Calculated properties

Within DFT-r2SCAN, NbMnCoPt in Pmmm is found to have a minimum manganese–platinum bond distance d_min of 2.66 Å and a minimum niobium–cobalt bond distance d_min of 2.66 Å.

Ti4SnC2Te in P-6m2 was studied in DFT-r2SCAN, where its minimum titanium–carbon bond distance d_min equals 2.16 Å, its minimum titanium–tellurium bond distance d_min equals 2.81 Å and its minimum titanium–tin bond distance d_min equals 2.98 Å.

Within DFT-r2SCAN, tetragonal Pa2NiC2 in I4/mmm is found to have a minimum nickel–carbon bond distance d_min of 1.93 Å and a minimum protactinium–carbon bond distance d_min of 2.30 Å.

monoclinic LiTl2UCl6 in P21/c was studied in r²SCAN+U, where its minimum lithium–chlorine bond distance d_min equals 2.58 Å, its minimum uranium–chlorine bond distance d_min equals 2.76 Å and its minimum thallium–chlorine bond distance d_min equals 3.21 Å.

Ni2IrPd in R-3m was studied in DFT-r2SCAN, where its minimum nickel–iridium bond distance d_min equals 2.57 Å and its minimum nickel–palladium bond distance d_min equals 2.62 Å.

Within DFT-r2SCAN, tetragonal La5AgAl2 in I4/mcm is found to have a dNN(Al–Al) of 2.60 Å, a minimum lanthanum–aluminum bond distance d_min of 3.22 Å and a minimum lanthanum–silver bond distance d_min of 3.35 Å.

Within r²SCAN+rVV10, trigonal KNaPb2As2 in P3m1 is found to have a minimum lead–arsenic bond distance d_min of 2.81 Å, a minimum sodium–arsenic bond distance d_min of 2.97 Å and a minimum potassium–arsenic bond distance d_min of 3.21 Å.

Ba2Ca3Al3Ge4 in P-62m was studied in DFT-r2SCAN, where its minimum aluminum–germanium bond distance d_min equals 2.51 Å, its minimum calcium–germanium bond distance d_min equals 3.15 Å and its minimum barium–aluminum bond distance d_min equals 3.48 Å.